| crystal | space group | method | result |
|---|---|---|---|
| Be1 F5 Lu1 | Pnma | DFT-r2SCAN | density 4.52 g/cm³; cohesive energy 5.73 eV/atom |
| In1 Li2 Sn4 | P4/mbm | DFT-r2SCAN | density 6.15 g/cm³; energy above competing phases 61 meV/atom; cohesive energy 2.82 eV/atom; states at Fermi level 0.37 per eV per atom |